First-principles data

| Formula | Space group | System | Theory | Remark | Result |
|---|---|---|---|---|---|
| amorphous ternary oxide containing indium and gallium in a mole ratio of 3 to 1 | - | Ga atom (bonded to 4 O; 3.92 Å from the defect) at an O vacancy (charge 0; the missing O was bonded to 3 In; nearest metals In at 1.6 Å, In at 2.2 Å, In at 2.6 Å, In at 2.8 Å and Ga at 3.0 Å) | r²SCAN | such values missed their lab check; a learned potential made the glass | ⁷¹Ga quadrupolar coupling constant C_Q 11.4 MHz; asymmetry parameter of the nuclear quadrupole interaction 0.68 |
| amorphous indium gallium zinc oxide with an atomic ratio of In:Ga:Zn = 3:1:1 | - | Zn atom (bonded to 4 O; 3.66 Å from the defect) at an O vacancy (charge 0; the missing O was bonded to 2 In and 2 Zn; nearest metals Zn at 1.6 Å, Zn at 1.8 Å, In at 1.8 Å, In at 2.5 Å and Zn at 3.7 Å) | r²SCAN | such values missed their lab check; a learned potential made the glass | C_Q (e²qQ/h) of ⁶⁷Zn -30.5 MHz; asymmetry parameter of the nuclear quadrupole interaction 0.12 |
| SiC (silicon carbide) | P6<sub>3</sub>mc | interstitial copper atom at a (0001) triple Shockley fault (3SSF) with (5,3) stacking, 4H polytype, Zhdanov stacking sequence running towards the silicon face, in the +1 charge state | r2SCAN (VASP) | not checked against measurements; uncertain by about 0.01 eV from the potential step across the fault | ΔE<sub>seg</sub>, lowest-energy site close to the fault middle, measured from the energetically favoured side of the polar fault, negative when bound 0.047 eV |
| zinc blende AlN co-doped with 8.33% Be and 8.33% Sn on the cation sites | - | unstressed, disorder represented by a single Al<sub>40</sub>Be<sub>4</sub>Sn<sub>4</sub>N<sub>48</sub> quasirandom cell | r2SCAN+rVV10 | - | average volume per cation 21.05 Å3 |
| ordered ZnSe<sub>0.25</sub>S<sub>0.75</sub> | P-43m | Bi replacing S, alloy with ordered site occupancies | HSE | this charge state isn't settled | nearest-neighbour Bi–S distance, charge state +5 2.60 Å; Bi off-site displacement, q = +5 1.79 Å; nearest-neighbour Bi–Zn distance, charge state +2 2.77 Å; Bi off-site displacement, q = +2 0.36 Å; nearest-neighbour Bi–Zn distance, charge state +1 2.73 Å; Bi off-site displacement, q = +1 0.01 Å |
| F_i point defect near the interface of a-Al<sub>2</sub>O<sub>3</sub> on a-InGaZn<sub>4</sub>O<sub>7</sub> | - | amorphous InGaZn<sub>4</sub>O<sub>7</sub> side of interface 1, depth 7.0 Å, bound to 1 In and 1 Zn in the +1 charge state, 1 In and 1 Zn in the -1 state | HSE | one site in one model; this method missed its lab check | one third of the trace of the 17O hyperfine tensor A, atom with the most spin, charge state 0 -62.9 MHz |
| lone Pt ad-atom directly on MgO(100), with no layer in between | - | - | r2SCAN+rVV10 | this method missed its lab check on metal adatoms | E<sub>ad</sub>, free-atom reference (negative for exothermic adsorption) -2.715 eV |
| YAG (YAG) | - | Nb replacing Al, substitutional site 16a, coordination number 6 with O ligands, mean bond length at the site 1.92 Å | r²SCAN | the spin is unsure | unpaired electron number in the q = +2 state 0.0; unpaired electron number in the q = +1 state 1; unpaired electron number in the q = 0 state 2; unpaired electron number in the q = -1 state 3; unpaired electron number in the q = -2 state 2; Nb site-projected magnetic moment inside the PAW augmentation sphere, defect charge +1 0.77 μB |